Formula, Case, Functional, Remark, Result
gaseous TaCl3(OEt), name: trichloro(ethoxo)tantalum, ωB97M-V//ωB97X-D3(BJ), -, weight of Ta-centered 5d orbitals in the vertical-ionization hole orbital 66 %; weight of Cl-centered 3p orbitals in the vertical-ionization hole orbital 18 %; weight of Ta-centered 6s orbitals in the vertical-ionization hole orbital 7 %; fraction of the vertically ionized orbital outside the occupied free-atom shells 6 %; r_rms of the orbital vacated on vertical ionisation 1.6 angstrom
gaseous TaH2F, name: fluorodihydridotantalum, ωB97M-V//ωB97X-D3(BJ), -, weight of Ta-centered 5d orbitals in the vertical-ionization hole orbital 97 %; r_rms of the orbital vacated on vertical ionisation 1.3 angstrom
gaseous Ta(O)Me2, name: dimethyloxotantalum, ωB97M-V//ωB97X-D3(BJ), -, weight of Ta-centered 5d orbitals in the vertical-ionization hole orbital 66 %; weight of Ta-centered 6s orbitals in the vertical-ionization hole orbital 24 %; fraction of the vertically ionized orbital outside the occupied free-atom shells 5 %; r_rms of the orbital vacated on vertical ionisation 1.5 angstrom
gaseous TaMeCl, name: chloro(methyl)tantalum, ωB97M-V//ωB97X-D3(BJ), a ground state's spin is unsure, weight of Ta-centered 5d orbitals in the vertical-ionization hole orbital 88 %; weight of Ta-centered 6s orbitals in the vertical-ionization hole orbital 4 %; fraction of the vertically ionized orbital outside the occupied free-atom shells 5 %; r_rms of the orbital vacated on vertical ionisation 1.4 angstrom
gaseous TaCl3(OMe), name: trichloro(methoxo)tantalum, ωB97M-V//ωB97X-D3(BJ), -, weight of Ta-centered 5d orbitals in the vertical-ionization hole orbital 65 %; weight of Cl-centered 3p orbitals in the vertical-ionization hole orbital 19 %; weight of Ta-centered 6s orbitals in the vertical-ionization hole orbital 8 %; fraction of the vertically ionized orbital outside the occupied free-atom shells 6 %; r_rms of the orbital vacated on vertical ionisation 1.6 angstrom
gaseous TaH2Cl, name: chlorodihydridotantalum, ωB97M-V//ωB97X-D3(BJ), -, weight of Ta-centered 5d orbitals in the vertical-ionization hole orbital 97 %; r_rms of the orbital vacated on vertical ionisation 1.3 angstrom
gaseous TaF2Cl2, name: dichlorodifluorotantalum, ωB97M-V//ωB97X-D3(BJ), -, weight of Ta-centered 5d orbitals in the vertical-ionization hole orbital 64 %; weight of Cl-centered 3p orbitals in the vertical-ionization hole orbital 15 %; weight of Ta-centered 6s orbitals in the vertical-ionization hole orbital 10 %; weight of F-centered 2p orbitals in the vertical-ionization hole orbital 6 %; fraction of the vertically ionized orbital outside the occupied free-atom shells 6 %; r_rms of the orbital vacated on vertical ionisation 1.6 angstrom
gaseous TaCl2(OH), name: dichloro(hydroxo)tantalum, ωB97M-V//ωB97X-D3(BJ), a ground state's spin is unsure; spin-contaminated, weight of Ta-centered 5d orbitals in the vertical-ionization hole orbital 68 %; weight of Ta-centered 6s orbitals in the vertical-ionization hole orbital 28 %; r_rms of the orbital vacated on vertical ionisation 1.5 angstrom